Task: estimate the r²SCAN+rVV10 result for SrInP (strontium indium phosphide) in Pnma.
Answer: nearest neighbours (In–P) 2.57 Å and nearest neighbours (Sr–P) 3.08 Å

Q: What does r2SCAN give for intermetallic Sr2Zn3Al5 in Ibam (remark: metallic, and in good metals electrons carry most of the heat)?
A: The bulk over shear modulus is 1.47, the longitudinal sound speed is 5.35 km/s, the transverse sound speed is 3.19 km/s, the mean sound speed is 3.53 km/s, the Debye temperature is 382 K and the minimum lattice thermal conductivity is 0.86 W/(m K).

Task: estimate the r2SCAN result for MgPd6In5 in Cmmm.
Answer: interband ε2 (3 eV) 8.5 and interband ε2 (5 eV) 6.5

Q: What does r2SCAN give for intermetallic Sc2Pd4Sn3 in P-3m1?
A: The wavelength (dip in reflectance) is 490 nm and the reflectance (dip in reflectance) is 40 %.

Task: estimate the r²SCAN+rVV10 result for ordered Sr0.5Ca0.5SnP in P4mm.
Answer: mean Bader basin volume (Sr) 18.7 Å³, mean Bader basin volume (Ca) 14.8 Å³, mean Bader basin volume (Sn) 29.1 Å³ and mean Bader basin volume (P) 34.7 Å³

Task: estimate the r²SCAN+U result for MgV5O10 in P1.
Answer: mean Bader charge (Mg) 1.75 e, mean Bader charge (V) 2.10 e and mean Bader charge (O) -1.23 e

Q: What does r2SCAN give for ordered Sr0.5Ca0.5Pd2Sn in P-6m2?
A: The bulk modulus is 51 GPa.

Task: estimate the r2SCAN result for MgHfP2 (magnesium hafnium phosphide) in R-3m.
Answer: electrons per atom (filled shells, Hf 5d) 2.8, electrons per atom (filled shells, P 3p) 4.3 and band centre from the Fermi level (filled shells, P 3p) -2.95 eV